First-principles data

Cd1 Hg2 S3 Te1 Zn1 (space group Amm2, orthorhombic) was studied in DFT-HSE06, where its formation energy per atom equals -0.48 eV per atom.

Ac1 Li1 Pb2 Se4 (space group I4/mmm, tetragonal) was studied in DFT-r2SCAN, where its formation energy per atom equals -1.32 eV per atom.

Within PET-OMat-S (machine-learned potential), Cu1 Nb2 (space group I4/mcm, tetragonal) is found to have a formation energy per atom of 0.11 eV per atom.

Al2 Ru1 (space group Fm-3m, cubic) was studied in DFT-PBEsol, where its formation energy per atom equals -0.29 eV per atom.

Within DFT-HSE06, SrYGa (space group P4/nmm) (remark: doubtful: it includes the strain energy of another functional's geometry) is found to have a formation energy per atom of -0.41 eV per atom.

Within SevenNet-l3i5 (machine-learned potential), La1 Mg2 Zn2 (space group I4/mmm, tetragonal) is found to have a formation energy per atom of -0.27 eV per atom.

Mg1 Sc1 Y2 (space group P4mm, tetragonal) was studied in DFT-HSE06, where its formation energy per atom equals -0.02 eV per atom.

Ga3 Si5 Ti4 (space group Cm, monoclinic) was studied in WC (remark: doubtful: it includes the strain energy of another functional's geometry), where its formation energy per atom equals -0.55 eV per atom.

Within r2SCAN+SOC, Sc1 Se2 Y1 (space group R3m, rhombohedral) is found to have a formation energy per atom of -1.93 eV per atom.

ScGaAl2N4 (space group Cmmm) was studied in TM, where its formation energy per atom equals -1.11 eV per atom.

N3 Ta1 Zr2 (space group Immm, orthorhombic) was studied in DFT-r2SCAN, where its formation energy per atom equals -1.62 eV per atom.

Ga2 S1 Te2 (space group Cc, monoclinic) was studied in GAM, where its formation energy per atom equals -0.41 eV per atom.

Within DFT (LDA), Co6 Ga1 Ge4 Zn1 (space group P6/mmm, hexagonal) (remark: doubtful: it includes the strain energy of another functional's geometry) is found to have a formation energy per atom of -0.24 eV per atom.

Al3 As2 Bi1 Ga1 Sb1 (space group Cm, monoclinic) was studied in WC, where its formation energy per atom equals -0.19 eV per atom.

Within DFT-r2SCAN, stannite Cu2CdSiTe4 is found to have a formation energy per atom of -0.24 eV per atom.

Hg4 Pb1 Te5 (space group Imm2, orthorhombic) was studied in DFT-HSE06, where its formation energy per atom equals -0.26 eV per atom.

As2 Ba1 Ni1 Zn1 (space group I-4m2, tetragonal) was studied in DFT (LDA) (remark: doubtful: it includes the strain energy of another functional's geometry), where its formation energy per atom equals -0.59 eV per atom.

R-diniobium pentoxide was studied in SevenNet-0 (machine-learned potential), where its formation energy per atom equals -2.57 eV per atom. Measurements on Nb2O5 (high-temperature form, P2/m) find a formation enthalpy of -454 kcal/mol (298 K).

Within DFT (LDA), Ag1 Pt1 Sr6 (space group Amm2, orthorhombic) is found to have a formation energy per atom of -0.36 eV per atom.

NiAgIn4 (space group P4/mmm) was studied in DFT-HSE06 (remark: doubtful: it includes the strain energy of another functional's geometry), where its formation energy per atom equals -0.11 eV per atom.

Within DFT-HSE06, B4 Ga1 N4 Sb1 (space group Imm2, orthorhombic) is found to have a formation energy per atom of -0.14 eV per atom.

Within DFT-r2SCAN, Mn1 Pt2 Sc1 (space group I4/mmm, tetragonal) is found to have a formation energy per atom of -1.03 eV per atom.

Within DFT-HSE06, Al1 Ba2 Co1 (space group R3m, rhombohedral) is found to have a formation energy per atom of 0.23 eV per atom.

Within DFT (LDA), SrCaPCl (space group P3m1) is found to have a formation energy per atom of -1.77 eV per atom.